Calculated properties

crystal & space group & functional & reciprocal of the direction-averaged inverse hole effective mass [m0] & median photon energy of the optical transitions [eV] \\
\hline
MoWS2Se2 & P2/m & TASK & 0.819 & 4.611 \\